{"formula": "In3O4", "sg": "Fd-3m, No. 227", "xc": "PBEsol with the coupling to phonons", "Sommerfeld constant γ [mJ/(mol K²)]": 9.35}
{"formula": "AlN (aluminium nitride)", "sg": "Fm-3m, No. 225", "xc": "DFT (r2SCAN)", "calculated density [g/cc]": 4.14, "formation energy ΔEcp relative to the most competing phases [meV/atom]": 169, "cohesive energy [eV/atom]": 5.65, "experimental value": "AlN (P63mc): density = 3.3 g/cm³ (ceramic, AlN > 97%), cohesive energy = 5.76 eV per atom (heats of formation)"}
{"formula": "AgBr2", "sg": "P4/nmm, No. 129", "case": "(110)-oriented surface", "xc": "r2SCAN+rVV10", "workfunction [eV]": 6.2}
{"formula": "InGeSiP", "sg": "Pmm2, No. 25", "xc": "r2SCAN+rVV10", "computed lowest direct bandgap [eV]": 0.86}